First-principles data

| compound | case | functional | remark | result |
|---|---|---|---|---|
| amorphous Al2O3 slab terminated by 7.2 F per nm² | reaction F* + RuO4 → RuO4F* (bound by one of its O in the place of that F), 1.11 nm² periodic slab, gas held at 10 Pa | transition-state theory on rev-vdW-DF2//r2SCAN+rVV10 | this method missed its lab check on sticking probabilities; one patch of a glass that a learned potential made; the slab has a lower form | Arrhenius activation energy at 250 °C, relative to the adsorbed state 1.05 eV; log10(k/s⁻¹) from the adsorbed state at 250 °C 2.0; decadic logarithm of the reverse reaction rate constant, k in s⁻¹, at 250 °C 10.2; log₁₀ of the forward reaction rate per surface site (s⁻¹) at 250 °C, back reaction ignored -3.6 |
| methylated amorphous SiO2 (a model of SiOCH), with 2.8 Si-CH3 and 1.4 OH per nm² | reaction O-H* + Ru(tmm)(CO)3 → O-Ru(CO)3(tmm·H)* (Ru(tmm)(CO)3 = tricarbonyl(trimethylenemethane)ruthenium) at a full inhibitor layer of butylphosphonic acid (bound by BuPO3H2 + OH* → PC4H10O3* + H2O; 0.7 per nm²), 1.45 nm² cell, gas at 10 Pa | transition-state theory on rev-vdW-DF2//r2SCAN+rVV10 | not checked against measurements; one patch of a glass that a learned potential made; the slab may have a lower form; with estimated vibrations | Arrhenius activation energy at 250 °C, relative to the adsorbed state 1.42 eV; log10(k/s⁻¹) from the adsorbed state at 250 °C -0.6; decadic logarithm of the reverse reaction rate constant, k in s⁻¹, at 250 °C 4.5; log₁₀ of the forward reaction rate per surface site (s⁻¹) at 250 °C, back reaction ignored -10.1 |
| amorphous Si3N4 with 4.3 NH2 and 4.3 NH per nm² | reaction [C3H6Cl2Si]H* + RuO4 → [C3H6Cl2Si]ORuO2(OH)* at a full inhibitor layer of trichloro(propyl)silane (bound by Si(nPr)Cl3 + H* → SiC3H7Cl2* + HCl; 2.6 per nm²), 1.16 nm² cell, gas at 10 Pa | transition-state theory on optB88-vdW//r2SCAN+rVV10 | not checked against measurements; its edge-sharing tetrahedra may be unusually reactive; one patch of a glass that a learned potential made; the slab has a lower form; with estimated vibrations | Arrhenius activation energy at 250 °C, relative to the adsorbed state 1.08 eV; log10(k/s⁻¹) from the adsorbed state at 250 °C 1.8; decadic logarithm of the reverse reaction rate constant, k in s⁻¹, at 250 °C -0.5; log10 of the reactive sticking coefficient at 250 °C -9.7 |
| bare TiN(100) slab | reaction Hf(NMe2)4 → C8H23HfN4* + H* (by C-H scission, on the surface's metal atoms; Hf(NMe2)4 = tetrakis(dimethylamido)hafnium) at a full inhibitor layer of butanethiol (bound by BuSH → C4H9S* + ½ H2; 5.6 per nm²), 1.78 nm² periodic slab, gas held at 10 Pa | transition-state theory on r2SCAN+rVV10 | not checked against measurements; from a constrained structure, not a true saddle; its electronic state is in doubt; the inhibitors move aside, over an unknown barrier; the reference layer relaxed to a lower form; with estimated vibrations | Arrhenius activation energy at 250 °C, relative to the adsorbed state 5.36 eV; log10(A / s⁻¹) for the reaction from the adsorbed state at 250 °C 7.8; log10(k/s⁻¹) from the adsorbed state at 250 °C -43.8 |